DFT results

| Crystal | Space group | System | Functional | Calculated E_gap [eV] | expt. |
|---|---|---|---|---|---|
| Mg2CdZnSe4 | No. 8 | - | GLLB-SC | 2.98 | - |
| Bi3SbO2S4 | No. 8 | - | GW (G₀W₀@r²SCAN) | 1.96 | - |
| Mg2HgO3 | P42/mmc | - | LAK | 0.81 | - |
| TaNb5As2P4 | Imm2 | -1% biaxial strain in the (001) plane | hybrid DFT (HSE06) | 0.00 | - |
| HgCd2STe2 | Cm | - | DFT (r2SCAN) | 0.47 | - |
| MgHf2In3 | No. 123 | - | WC | 0.00 | - |
| HfZrSbN | No. 187 | - | hybrid DFT (HSE06) | 0.00 | - |
| Ba2Ga2AlSi | P-4m2 | - | DFT (r2SCAN) | 0.00 | - |
| Ba2PdPtH8 | C2/m | - | HSE12+SOC | 3.12 | - |
| ZrMoZn4 | No. 216 | - | HSEsol | 0.00 | - |
| Sb6WO12 | No. 148 | - | DFT-PBEsol | 2.27 | - |
| Ca4AsSbO | I4mm | - | MS2 | 1.43 | - |
| rock salt ZnO | No. 225 | +1.5% strain applied along the [001] axis | DD-r²SCANH | 3.10 | unstrained ZnO (phase not stated): band gap 3.4 eV (bulk, experimental value) |
| HfAuZn2 | Fm-3m | - | hybrid DFT (HSE06) | 0.00 | - |
| AgAuIn2Se4 | No. 82 | - | HISS | 0.84 | - |
| PbSi3CGe3 | Amm2 | +2.25% biaxial strain in the (010) plane, other dimensions held | HSE12s | 0.00 | - |
| Y3LuO6 | No. 156 | cell parameters taken from La3LuO6 | DFT-PBEsol | 3.54 | - |
| ZrAuAl | F-43m | +2% biaxial strain in the (001) plane | SCAN | 0.57 | - |
| Y2ScInN4 | No. 65 | at p = 7.5 GPa | hybrid DFT (HSE06) | 1.89 | - |
| CaZnAl4 | No. 216 | cell parameters taken from CaMgAl4 | DFT-PBEsol | 0.00 | - |
| Ru2CdAl3 | Cmmm | - | DFT-PBEsol | 0.00 | - |
| Li4AgCl5 | No. 160 | - | r²SCAN+D3(BJ) | 3.20 | - |
| Er3InO | No. 221 | cell parameters taken from Sc3InO | WC | 0.00 | - |
| Ag2GeSn | P4/mmm | - | r²SCAN+SOC | 0.00 | - |